Simulation summary

[SCAN+rVV10] pyrochlore indium disilicate, under an applied pressure of 10 GPa: calculated smallest valence-to-conduction band gap at the same k-point = 3.436 eV
[r2SCAN+D3(BJ)] C4H10Cl2N10Zn [C2/c], +2.4% biaxial strain in the (001) plane: calculated smallest valence-to-conduction band gap at the same k-point = 4.668 eV
[r2SCANh] Pb7Se6Te [C2/m]: calculated smallest valence-to-conduction band gap at the same k-point = 1.047 eV
[MS-PBEl] barium zirconium selenide [I4/mcm]: calculated smallest valence-to-conduction band gap at the same k-point = 1.002 eV
[HSE06+D3(BJ)] C6H6N2OS2 [P21], under an applied pressure of 0.5 GPa: calculated smallest valence-to-conduction band gap at the same k-point = 2.730 eV
[hybrid DFT (HSE06)] Cd2Mg6S5Te3 [P3m1], -1% equibiaxial strain in (0001): calculated smallest valence-to-conduction band gap at the same k-point = 1.310 eV, hole effective mass m_h* harmonically averaged over directions = 0.373 m_e, E_strain = 1.585 meV/atom, ⟨σ_∥⟩ (tension positive) = -0.888 GPa
[PBE0@PBE] MgBeSe2 [P3m1]: calculated smallest valence-to-conduction band gap at the same k-point = 4.317 eV
[TASK] AuS2Cl [C2221], +0.5% uniaxial strain along [100]: calculated smallest valence-to-conduction band gap at the same k-point = 1.638 eV
[r2SCAN+rVV10] CdSn2O2I2 [C2/m], with the lattice vectors of CdSn2O2Br2: calculated smallest valence-to-conduction band gap at the same k-point = 1.848 eV
[N12] sulphur trioxide [P-421c], under an applied pressure of 3 GPa: calculated smallest valence-to-conduction band gap at the same k-point = 5.816 eV
[hybrid DFT (HSE06)] Pb2STe [P4/mmm]: calculated smallest valence-to-conduction band gap at the same k-point = 0.497 eV
[optB88-vdW] Mg4CdZnS6 [P2/m], under an applied pressure of 4 GPa: calculated smallest valence-to-conduction band gap at the same k-point = 1.702 eV
[DFT (r2SCAN)] Sr3MoO6 [C2/m]: calculated smallest valence-to-conduction band gap at the same k-point = 2.795 eV
[hybrid DFT (HSE06)] Mg2Sn4Se5Te [P3m1] (remark: doubtful): calculated smallest valence-to-conduction band gap at the same k-point = 0.267 eV
[LC-ωPBE] Sn3PtS7Te [R3m], +3% uniaxial strain along [0001]: calculated smallest valence-to-conduction band gap at the same k-point = 5.588 eV
[rev-vdW-DF2] SnPt2S4Se2 [P3m1], +1.5% equibiaxial strain in (0001) (remark: doubtful: the gap is so narrow that the bands may be crossed or inverted): calculated smallest valence-to-conduction band gap at the same k-point = 0.758 eV